First-principles data

Task: estimate the r2SCAN+rVV10 result for Ge₃Te₂Se (P3̄m1).
Answer: shear modulus G 49 GPa and Young's modulus E 115 GPa

Q: What does r2SCAN+rVV10 give for MgZr(PO₄)₂·4H₂O (P1̄)?
A: The shear modulus G is 32 GPa and the Young's modulus E is 76 GPa.

Q: What does DFT-r2SCAN give for Co₇Ti₂ (Fmmm)?
A: The shear modulus G is 78 GPa and the Young's modulus E is 205 GPa.

Task: estimate the DFT-r2SCAN result for Pt₅Ge (C2/m).
Answer: shear modulus G 53 GPa and Young's modulus E 149 GPa

Task: estimate the r2SCAN+rVV10 result for Hf₂BN (Cmcm).
Answer: shear modulus G 150 GPa and Young's modulus E 372 GPa

Q: What does DFT-r2SCAN give for Sr2CuFeO6 (P4/mmm)?
A: The shear modulus G is 91 GPa and the Young's modulus E is 229 GPa.

Task: estimate the DFT (LDA) result for Ru₃Mo (P6̄m2).
Answer: shear modulus G 169 GPa and Young's modulus E 436 GPa

Q: What does DFT-r2SCAN give for TmPdGa2 (Cmcm)?
A: The shear modulus G is 57 GPa and the Young's modulus E is 147 GPa.

Task: estimate the DFT-r2SCAN result for UCr₂O₆ (P3̄1m).
Answer: shear modulus G 87 GPa and Young's modulus E 231 GPa

Q: What does DFT-r2SCAN give for Gd₅Li (Pmma)?
A: The shear modulus G is 15 GPa and the Young's modulus E is 39 GPa.

Q: What does DFT-r2SCAN give for Nb₂Ta₂SrO₆ (P4/mmm)?
A: The shear modulus G is 125 GPa and the Young's modulus E is 314 GPa.

Task: estimate the r2SCAN+rVV10 result for Nb₁₀C₇ (C2/m).
Answer: shear modulus G 140 GPa and Young's modulus E 352 GPa

Task: estimate the DFT-r2SCAN result for TmCoGe (Pnma).
Answer: shear modulus G 72 GPa and Young's modulus E 175 GPa

Task: estimate the r2SCAN+rVV10 result for HgAg₆SiSe₆ (Pmn2₁).
Answer: shear modulus G 13 GPa and Young's modulus E 36 GPa

Task: estimate the DFT-r2SCAN result for ZnHf₄N₂ (Cmcm).
Answer: shear modulus G 120 GPa and Young's modulus E 298 GPa

Task: estimate the DFT-r2SCAN result for HfSr₂S₄ (Pbca).
Answer: shear modulus G 23 GPa and Young's modulus E 62 GPa